First-principles data

ScRuNiZn (F-43m), La substituting for Sc, 1 in 8 by r2SCAN+SOC (remark: doubtful: it includes the strain energy of another functional's geometry) -> substitution energy 1.60 eV
ZrCuGe (Pnma), Ti substituting for Zr, 1 in 8 by vdW-DF2 (remark: doubtful: it includes the strain energy of another functional's geometry) -> substitution energy 0.62 eV